DFT results

## ordered Cd₀.₇₅Zn₀.₂₅Te (R3m), neutral tellurium vacancy, in the tellurium-rich limit
r²SCAN+rVV10 results
formation energy: 2.53 eV